DFT results

At the PBEsol level, the (11-20) surface of K3LaBr6 in R-3 (16.5 Å film) shows a VBM depth below vacuum of 6.2 eV.
According to mTASK, a sheet of Mo2SSe2Te (remark: doubtful) has a VBM depth below vacuum of 4.8 eV.
According to HSE06, Ga_B in a sheet of BSe (boron monoselenide) (1 out of 32) has a VBM depth below vacuum of 6.2 eV.
At the r2SCAN+rVV10 level, the MgMnBi2S4Br2 (110) surface in C2/m (11.1 Å thick film) (remark: not the ground state) shows a VBM depth below vacuum of 5.6 eV.